Computed values

- TiV<sub>3</sub>N<sub>4</sub> in Pm-3m: DFT (r2SCAN) mass density 5.84 g/cm3, formation energy with respect to competing phases 70 meV per atom, atomisation energy per atom 6.16 eV per atom, D(E<sub>F</sub>) 0.49 per eV per atom